Simulation summary

Cr on Zn's site in Zn4SeS3 (space group P-43m) (an ordered alloy, with the pure elements as reservoirs) was studied in rev-vdW-DF2 with HSE06 band edges (remark: not checked against measurements), where its defect formation energy E^f for a mid-gap Fermi level equals 1.57 eV and its energetically most favorable charge state, Fermi level halfway between VBM and CBM equals 0.00 e.